With r2SCAN, we obtain for Hf6O in #148 a 5d-projected local density of states at the Fermi level per eV per hafnium atom of 0.27 and a 2p-projected local density of states at the Fermi level per eV per oxygen atom of 0.006.
Calculations on LaInAl in Immm with r2SCAN yield a 5d-projected local density of states at the Fermi level per eV per lanthanum atom of 0.91, a 4f-projected local density of states at the Fermi level per eV per lanthanum atom of 0.057, a 5s-projected local density of states at the Fermi level per eV per indium atom of 0.014, a 5p-projected local density of states at the Fermi level per eV per indium atom of 0.21 and a 3p-projected local density of states at the Fermi level per eV per aluminum atom of 0.24.
With r2SCAN, we obtain for CsO6Te2 in #227 a 5s-projected local density of states at the Fermi level per eV per tellurium atom of 0.053, a 5p-projected local density of states at the Fermi level per eV per tellurium atom of 0.010 and a 2p-projected local density of states at the Fermi level per eV per oxygen atom of 0.025.
Calculations on Ag5Al2Ga in #55 with r2SCAN yield a 4d-projected local density of states at the Fermi level per eV per silver atom of 0.054, a 4s-projected local density of states at the Fermi level per eV per gallium atom of 0.15, a 4p-projected local density of states at the Fermi level per eV per gallium atom of 0.31 and a 3p-projected local density of states at the Fermi level per eV per aluminum atom of 0.40.
With r2SCAN, we obtain for GaNiZn2 in #194 a 3d-projected local density of states at the Fermi level per eV per nickel atom of 0.25, a 3d-projected local density of states at the Fermi level per eV per zinc atom of 0.009, a 4s-projected local density of states at the Fermi level per eV per gallium atom of 0.042 and a 4p-projected local density of states at the Fermi level per eV per gallium atom of 0.39.
With r2SCAN, we obtain for AuMg3Rh2Y3 in #189 a 4d-projected local density of states at the Fermi level per eV per yttrium atom of 0.85, a 4d-projected local density of states at the Fermi level per eV per rhodium atom of 0.28 and a 5d-projected local density of states at the Fermi level per eV per gold atom of 0.057.
Calculations on La6Ga2Bi in Immm with r2SCAN yield a 5d-projected local density of states at the Fermi level per eV per lanthanum atom of 0.86, a 4f-projected local density of states at the Fermi level per eV per lanthanum atom of 0.075, a 4s-projected local density of states at the Fermi level per eV per gallium atom of 0.014, a 4p-projected local density of states at the Fermi level per eV per gallium atom of 0.31, a 6s-projected local density of states at the Fermi level per eV per bismuth atom of 0.009 and a 6p-projected local density of states at the Fermi level per eV per bismuth atom of 0.083.
Calculations on Mg8Ag6In in R-3 with r2SCAN yield a 4d-projected local density of states at the Fermi level per eV per silver atom of 0.028, a 5s-projected local density of states at the Fermi level per eV per indium atom of 0.065 and a 5p-projected local density of states at the Fermi level per eV per indium atom of 0.71.
Calculations on AgAlZr2 in #139 with r2SCAN yield a 4d-projected local density of states at the Fermi level per eV per zirconium atom of 1.23, a 4d-projected local density of states at the Fermi level per eV per silver atom of 0.087 and a 3p-projected local density of states at the Fermi level per eV per aluminum atom of 0.29.
Calculations on Al2Pt3Sc3 in #193 with r2SCAN yield a 3d-projected local density of states at the Fermi level per eV per scandium atom of 0.81, a 5d-projected local density of states at the Fermi level per eV per platinum atom of 0.18 and a 3p-projected local density of states at the Fermi level per eV per aluminum atom of 0.50.
Calculations on AgPdPt2 in #123 with r2SCAN yield a 4d-projected local density of states at the Fermi level per eV per palladium atom of 1.08, a 5d-projected local density of states at the Fermi level per eV per platinum atom of 1.09 and a 4d-projected local density of states at the Fermi level per eV per silver atom of 0.10.
With r2SCAN, we obtain for Ga4In3MgSr2 in #115 a 4d-projected local density of states at the Fermi level per eV per strontium atom of 0.24, a 5s-projected local density of states at the Fermi level per eV per indium atom of 0.020, a 5p-projected local density of states at the Fermi level per eV per indium atom of 0.15, a 4s-projected local density of states at the Fermi level per eV per gallium atom of 0.059 and a 4p-projected local density of states at the Fermi level per eV per gallium atom of 0.31.
With r2SCAN, we obtain for Bi2Nb4Si in #140 a 4d-projected local density of states at the Fermi level per eV per niobium atom of 0.88, a 3p-projected local density of states at the Fermi level per eV per silicon atom of 0.11, a 6s-projected local density of states at the Fermi level per eV per bismuth atom of 0.027 and a 6p-projected local density of states at the Fermi level per eV per bismuth atom of 0.15.
Calculations on Sr2Pd3PtZn4 in P-4m2 with r2SCAN yield a 4d-projected local density of states at the Fermi level per eV per strontium atom of 0.27, a 4d-projected local density of states at the Fermi level per eV per palladium atom of 0.10, a 5d-projected local density of states at the Fermi level per eV per platinum atom of 0.12 and a 3d-projected local density of states at the Fermi level per eV per zinc atom of 0.005.
With r2SCAN+rVV10, we obtain for BaPtCuBi2 in P21/m a 5d-projected local density of states at the Fermi level per eV per barium atom of 0.29, a 5d-projected local density of states at the Fermi level per eV per platinum atom of 0.30, a 3d-projected local density of states at the Fermi level per eV per copper atom of 0.12, a 6s-projected local density of states at the Fermi level per eV per bismuth atom of 0.027 and a 6p-projected local density of states at the Fermi level per eV per bismuth atom of 0.45.
With r2SCAN, we obtain for B2CeNi5 in #71 a 5d-projected local density of states at the Fermi level per eV per cerium atom of 0.52, a 4f-projected local density of states at the Fermi level per eV per cerium atom of 1.23, a 3d-projected local density of states at the Fermi level per eV per nickel atom of 0.34 and a 2p-projected local density of states at the Fermi level per eV per boron atom of 0.27.
Calculations on Pt4Tm3 in #148 with r2SCAN yield a 5d-projected local density of states at the Fermi level per eV per thulium atom of 0.35 and a 5d-projected local density of states at the Fermi level per eV per platinum atom of 0.11.
With r2SCAN+rVV10, we obtain for Ag3HfS4 in #215 a 4d-projected local density of states at the Fermi level per eV per silver atom of 0.51, a 5d-projected local density of states at the Fermi level per eV per hafnium atom of 0.086 and a 3p-projected local density of states at the Fermi level per eV per sulfur atom of 0.96.
With r2SCAN, we obtain for FeRu3Si2 in #123 a 3d-projected local density of states at the Fermi level per eV per iron atom of 0.50, a 4d-projected local density of states at the Fermi level per eV per ruthenium atom of 0.30 and a 3p-projected local density of states at the Fermi level per eV per silicon atom of 0.088.
With r2SCAN, we obtain for As3La2MgPd4 in #115 a 5d-projected local density of states at the Fermi level per eV per lanthanum atom of 0.70, a 4f-projected local density of states at the Fermi level per eV per lanthanum atom of 0.090, a 4d-projected local density of states at the Fermi level per eV per palladium atom of 0.26, a 4s-projected local density of states at the Fermi level per eV per arsenic atom of 0.022 and a 4p-projected local density of states at the Fermi level per eV per arsenic atom of 0.37.
With r2SCAN, we obtain for CoCuGe2Y in #119 a 4d-projected local density of states at the Fermi level per eV per yttrium atom of 0.39, a 3d-projected local density of states at the Fermi level per eV per cobalt atom of 0.49, a 3d-projected local density of states at the Fermi level per eV per copper atom of 0.073, a 4s-projected local density of states at the Fermi level per eV per germanium atom of 0.021 and a 4p-projected local density of states at the Fermi level per eV per germanium atom of 0.19.
Calculations on CIrMgNi2 in #123 with r2SCAN yield a 3d-projected local density of states at the Fermi level per eV per nickel atom of 0.41, a 5d-projected local density of states at the Fermi level per eV per iridium atom of 0.33 and a 2p-projected local density of states at the Fermi level per eV per carbon atom of 0.20.
Calculations on Pt6VY in #123 with r2SCAN yield a 4d-projected local density of states at the Fermi level per eV per yttrium atom of 0.10, a 3d-projected local density of states at the Fermi level per eV per vanadium atom of 1.02 and a 5d-projected local density of states at the Fermi level per eV per platinum atom of 0.57.
Calculations on LaFe2C3 in Cmcm with r2SCAN yield a 5d-projected local density of states at the Fermi level per eV per lanthanum atom of 0.070, a 4f-projected local density of states at the Fermi level per eV per lanthanum atom of 0.017, a 3d-projected local density of states at the Fermi level per eV per iron atom of 0.12 and a 2p-projected local density of states at the Fermi level per eV per carbon atom of 0.038.
Calculations on Al3IrMg2 in #194 with r2SCAN yield a 5d-projected local density of states at the Fermi level per eV per iridium atom of 0.44 and a 3p-projected local density of states at the Fermi level per eV per aluminum atom of 0.48.
Calculations on Ag5In2Sn2 in #2 with r2SCAN yield a 4d-projected local density of states at the Fermi level per eV per silver atom of 0.042, a 5s-projected local density of states at the Fermi level per eV per indium atom of 0.12, a 5p-projected local density of states at the Fermi level per eV per indium atom of 0.32, a 5s-projected local density of states at the Fermi level per eV per tin atom of 0.088 and a 5p-projected local density of states at the Fermi level per eV per tin atom of 0.39.
With r2SCAN, we obtain for B2GaMg2Ru5 in #26 a 4d-projected local density of states at the Fermi level per eV per ruthenium atom of 1.16, a 4s-projected local density of states at the Fermi level per eV per gallium atom of 0.013, a 4p-projected local density of states at the Fermi level per eV per gallium atom of 0.21 and a 2p-projected local density of states at the Fermi level per eV per boron atom of 0.14.
Calculations on Eu6IO12 in #148 with r2SCAN yield a 5d-projected local density of states at the Fermi level per eV per europium atom of 0.037, a 4f-projected local density of states at the Fermi level per eV per europium atom of 1.60, a 5p-projected local density of states at the Fermi level per eV per iodine atom of 0.014 and a 2p-projected local density of states at the Fermi level per eV per oxygen atom of 0.053.
With r2SCAN, we obtain for Nb6RuZn in #200 a 4d-projected local density of states at the Fermi level per eV per niobium atom of 0.62, a 4d-projected local density of states at the Fermi level per eV per ruthenium atom of 0.23 and a 3d-projected local density of states at the Fermi level per eV per zinc atom of 0.028.
With r2SCAN, we obtain for Ag2In in #139 a 4d-projected local density of states at the Fermi level per eV per silver atom of 0.043, a 5s-projected local density of states at the Fermi level per eV per indium atom of 0.14 and a 5p-projected local density of states at the Fermi level per eV per indium atom of 0.38.
With r2SCAN, we obtain for Fe3Mn in #223 a 3d-projected local density of states at the Fermi level per eV per manganese atom of 0.30 and a 3d-projected local density of states at the Fermi level per eV per iron atom of 0.31.
With r2SCAN, we obtain for AuLa2Pt in #38 a 5d-projected local density of states at the Fermi level per eV per lanthanum atom of 1.06, a 4f-projected local density of states at the Fermi level per eV per lanthanum atom of 0.11, a 5d-projected local density of states at the Fermi level per eV per platinum atom of 0.12 and a 5d-projected local density of states at the Fermi level per eV per gold atom of 0.053.